First-principles data

Q: What does LAK on r²SCAN geometries give for an O atom (neighbours Ga at 1.87 Å (which has 3 O), In at 2.12 Å (4 O), In at 2.16 Å (4 O); 1.98 Å from the defect) at an O vacancy (charge +1; the missing O was bonded to 1 In, 1 Ga and 1 Zn; nearest metals Ga at 1.5 Å, Zn at 2.0 Å, In at 2.4 Å, Zn at 3.0 Å and In at 3.6 Å) in a-InGaZnO4 at a low density of 5.24 g/cm³ (remark: a learned potential made the glass; this form is never the stable one in HSE06)?
A: The s contribution to the local spin moment in the PAW sphere is 0.006 electrons and the atomic p spin population (PAW sphere) is 0.064 electrons.

Q: What does BEEF-vdW on rev-vdW-DF2 geometries give for an ordered monolayer of the phosphonic acid C8H19O3P (R-PO(OH)2 → RPO3* + H2, R = octyl) on bare W(110) surface (packing density 4.72 molecules/nm², 1 per supercell) (remark: not checked against measurements)?
A: The ΔE_rxn per molecule (vs uncoated surface + gas, negative if favourable) is -3.45 eV and the bare-substrate work function is 5.07 eV.

Q: What does RPBE on rescaled rev-vdW-DF2 geometries give for the CoSi(100) slab with one C atom substituted at the Si site 0.6 Å below its Co/Si-terminated surface (C does not stay on-site when relaxed) (remark: the same calculation in rev-vdW-DF2 missed its lab check on pure metals)?
A: The ΔE_seg (this site minus the equivalent site at 4.4 Å depth) is -0.84 eV.

Task: estimate the r²SCAN+rVV10 result for wurtzite GaN with Mg on 16.7% of the cation sites and Si on 16.7% of the cation sites ((0001) film at 0% biaxial strain, one quasi-random Ga32Mg8Si8N48 cell, single domain).
Answer: e33^clamped-ion -0.71 C/m², e33^int 1.63 C/m² and clamped-ion elastic modulus C33 461 GPa

Task: estimate the PBEsol (partly with r²SCAN force constants) + T-matrix and Boltzmann transport result for aluminum vacancies in cubic AlP (q = -3, without phonon-carrier scattering) (remark: the same calculation in r2SCAN missed its lab check on dopants that give free carriers; the defect's scattering is probably a little low; the change in the bonds probably reaches beyond the atoms calculated; a lower structure may have been missed; this charge state may not be the stable one).
Answer: 300 K lattice thermal conductivity at a defect density of 1E17 cm-3 82.4 W/(m K), κ_lat(300 K) at a defect concentration of 1×10¹⁸ cm⁻³ 80.3 W/(m K), lattice heat conductivity for 1 × 10¹⁹ defects per cubic centimeter at 300 K 67.2 W/(m K), phononic thermal conductivity at 300 K with 1 × 10²⁰ defects per cubic centimeter 35.5 W/(m K) and phonon thermal conductivity at 300 K and a defect density of 1 × 10²¹ cm⁻³ 12.5 W/(m K)

Task: estimate the rev-vdW-DF2 result for a layer of CHC adsorbates on the mixed Sc–Si termination of ScSi(010) (axis convention c < a < b) (periodic surface cell of 1.16 square nanometres) (remark: the surface itself rearranges; at best metastable in rev-vdW-DF2; lies above a mixture of thinner and denser layers in rev-vdW-DF2).
Answer: electron work function at a surface coverage of 8.6 nm⁻² 3.73 eV and mean Bader partial charge summed over each adsorbate, at 8.6 adsorbates per square nanometer -1.42 e

Task: estimate the RPBE//rev-vdW-DF2 result for an adlayer of acac on Si-terminated CoSi2(111) (1.49 nm² cell, acac: acetylacetonate) (remark: not checked against measurements; the surface itself rearranges; a forced packing, past saturation).
Answer: adsorbate formation energy, averaged over all adsorbates at 6.1/nm², with respect to CH4(g), H2O(g) and H2(g) 8.41 eV

Task: estimate the r²SCAN + SOC result for the molybdenum phosphide MoP2 in Cmc2_1, no. 36 (after r2SCAN structural relaxation, unit cell with a < c < b).
Answer: Fermi velocity averaged over the Fermi surface 4.31 ×10⁵ m/s

Task: estimate the DFT (r2SCAN) result for an O atom (bonded to 3 In and 1 Zn; 3.42 Å from the defect) at an O vacancy (charge +2; the missing O was bonded to 4 In; nearest metals In at 2.1 Å, In at 2.3 Å, In at 2.3 Å, In at 2.6 Å and Zn at 3.0 Å) in amorphous In-Zn oxide (In:Zn = 1:1) (remark: not checked against measurements; a learned potential made the glass; without the cell's charged background, about 0.2 eV higher per unit of positive charge; with the core hole its sign may differ).
Answer: O 1s XPS binding energy shift (initial-state approximation) referenced to the mean of all O sites in the defect-free film -0.02 eV and initial-state oxygen 1s core-electron binding energy minus that of the same atom without the defect 0.05 eV

Q: What does r²SCAN-D4//ωB97X-D3(BJ) give for the gas-phase dissociative ionization e⁻ + Ta(OMe)5 → Ta(OMe)4⁺ + OCH3 + 2 e⁻ (remark: not checked against measurements)?
A: The thermochemical threshold E_th(0 K) is 8.79 eV.

Q: What does DD-PBE0 on HSE06 geometries give for F at the O position neighboring F at the O position in monoclinic HfO2 in P2_1/c, no. 14 (charge -1, spin 1/2, on the O site with 3 Hf at a mean 2.08 Å and the O site with 3 Hf at a mean 2.08 Å, about C1 symmetry, nucleus: O with 4 Hf at 2.13 to 2.19 Å, 2.18 Å from the atom with the most spin)?
A: The isotropic ¹⁷O HFCC is -6.00 MHz, the ¹⁷O dipolar hyperfine coupling T (A∥ = a_iso + 2T) is -6.10 MHz and the net unpaired spin inside the atomic Voronoi polyhedron is 0.087 electrons.

Q: What does scalar-relativistic PBE0 give for a pair of neutral Cu and Hg atoms in vacuum (lowest state found, referenced to the free atoms) (remark: not checked against measurements)?
A: The interatomic potential energy U(r) at r = 1.4 Å is 31.79 eV, the interatomic potential energy U(r) at r = 1.5 Å is 20.20 eV, the interatomic potential energy U(r) at r = 1.6 Å is 12.70 eV, the interatomic potential energy U(r) at r = 1.8 Å is 4.694 eV, the interatomic potential energy U(r) at r = 2 Å is 1.401 eV and the interatomic potential energy U(r) at r = 2.2 Å is 0.125 eV.

Q: What does DFT (r2SCAN) give for antipolar orthorhombic Pbca ZrO2 with a magnesium cation fraction of 3.12% and a compensating oxygen-vacancy concentration of 1.56% of O sites (lattice-matched to the polar phase's (001) plane under +3% biaxial strain, own minimum-energy orientation, cation disorder from a single Zr31MgO63 SQS) (remark: not checked against measurements)?
A: The shortest cell edge in the pseudocubic setting is 4.927 angstrom, the middle pseudocubic lattice parameter is 5.222 angstrom and the maximum pseudocubic lattice parameter is 5.435 angstrom.

Task: estimate the HSE06 ΔSCF on r²SCAN geometries result for an O atom (neighbours Ga at 1.96 Å (which has 4 O), In at 2.11 Å (5 O), In at 2.16 Å (5 O), In at 2.65 Å (6 O); 1.96 Å from the defect) at an O vacancy (charge +2; the missing O was bonded to 3 In and 1 Ga; nearest metals In at 2.2 Å, In at 2.3 Å, In at 2.4 Å, Ga at 2.4 Å and In at 3.1 Å) in amorphous In-Ga-Zn oxide (In:Ga:Zn = 4:1:1) (remark: not checked against measurements; a learned potential made the glass; without the cell's charged background, about 0.2 eV higher per unit of positive charge).
Answer: O 1s core-level binding energy shift relative to the O average in the defect-free film 0.69 eV

Q: What does r²SCAN-D4//ωB97X-D3(BJ) give for the gas-phase dissociative electron attachment e⁻ + Ga(EtCp) → Ga + EtCp⁻ (remark: not checked against measurements)?
A: The thermochemical threshold E_th(0 K) is 1.90 eV.

Task: estimate the rev-vdW-DF2 result for SiHI2 adsorbed on Ni/Si-terminated NiSi(111) (remark: some starts fell apart, so it may be short-lived).
Answer: net QTAIM charge on the adsorbate -0.05 e, Δφ on adsorption at 1.16 nm² per adsorbate -0.15 eV and upper end of the adsorbate's harmonic vibrational spectrum 2099 cm-1

Task: estimate the rev-vdW-DF2 result for hexafluoroacetylacetone (enol) adsorbed on bare Rh(111) (not dissociated, surface concentration 1.01E14 cm-2).
Answer: shortest interfacial C-Rh bond, adsorbate C to substrate Rh 2.10 angstrom

Task: estimate the LAK + Landauer transport result for Si at the Σ3(110) twist GB in bcc Mo (taking the place of molybdenum atoms, 1.19 solute atoms per square nanometre) (remark: the same calculation in r2SCAN missed its lab check on pure metals' clean boundaries; may not be converged).
Answer: impurity-induced excess boundary resistance (resistance × area) 0.138 fΩ m², resistance-area product 0.930 fΩ m², mean electron reflectivity 50.8 % and Landauer conductance per unit cross-sectional area 0.5467 ×10¹⁵ S/m²

Task: estimate the hybrid DFT (HSE06) result for Fe_Mo point defect in suspended monolayer 2H-MoS2 (remark: such sites, shapes and spins missed their lab check).
Answer: minimum Fe–S distance for defect charge -1 2.42 angstrom, Bader net charge on iron in charge state -1 1.18 e, total spin moment, charge state -2 4 Bohr magnetons, minimum Fe–S distance for defect charge -2 2.42 angstrom and Bader net charge on iron in charge state -2 1.21 e

Task: estimate the PBEsol on HSE06 geometries result for the N interstitial in 3C-CSi in F-43m, no. 216 (3C polytype, charge 0, spin 1/2, about C2v symmetry, nucleus: C with 1 N at 1.38 Å and 2 Si at 1.79 Å, with the most spin).
Answer: ¹³C Fermi contact term a 48.5 MHz, ¹³C anisotropic hyperfine parameter b (A∥ = a + 2b) 59.8 MHz and net unpaired spin inside the atomic Voronoi polyhedron 0.610 electrons

Task: estimate the DFT (r2SCAN) result for a Ga atom (bonded to 4 O; 3.20 Å from the defect) at interstitial H (charge -1; as a hydroxyl; nearest metals Ga at 2.4 Å, Zn at 2.5 Å, Zn at 2.6 Å, Zn at 2.7 Å and Ga at 2.9 Å) in amorphous mixed oxide of indium, gallium and zinc in the atomic proportions 1:3:6 (remark: not checked against measurements; a learned potential made the glass; metals trap two of the electrons, and in HSE06 such forms are almost never as stable as charge +1; includes a lasting rearrangement of the glass; without the cell's charged background, about 0.2 eV higher per unit of positive charge; with the core hole its sign may differ).
Answer: Ga 1s XPS binding energy shift (initial-state approximation) referenced to the mean of all Ga sites in the defect-free film 0.11 eV and initial-state gallium 1s core-electron binding energy minus that of the same atom without the defect 0.22 eV

Q: What does ωB97X-D3(BJ) give for gaseous Zr(OEt)2⁻ (doublet, anion of: diethoxozirconium)?
A: The charge on the Zr atom from Hirshfeld population analysis (HPA) is -0.19 e, the Hirshfeld charge on each ethoxo ligand is -0.40 e, the Hirshfeld spin density on Zr is 1.00 and the Hirshfeld spin population on each ethoxo ligand is 0.

Q: What does PBE0-D3(BJ)//ωB97X-D3(BJ) give for the gas-phase DI process e⁻ + TiCl2(NH2)2 → 2e⁻ + TiCl2(NH2)⁺ + NH2 (remark: not checked against measurements)?
A: The thermochemical threshold E_th(0 K) is 11.42 eV.

Task: estimate the hybrid DFT (HSE06) result for an O vacancy near the interface of the (001) face of monoclinic HfO2 on amorphous SiO2 (0.2 Å into the monoclinic HfO2 from interface 1, at a site bonded to 2 Hf + 1 Si) (remark: one site in one model; this method missed its lab check).
Answer: ε_vert(0→-1) − E_VBM(monoclinic HfO2) 6.09 eV, relaxation energy after the vertical transition from charge 0 to -1 0.77 eV, ε_vert(-1→0) − E_VBM(monoclinic HfO2) 4.13 eV, relaxation energy after the vertical transition from charge -1 to 0 1.19 eV and offset ΔQ of the potential energy minima in the configuration coordinate diagram, 0/-1 4.7 amu^½ Å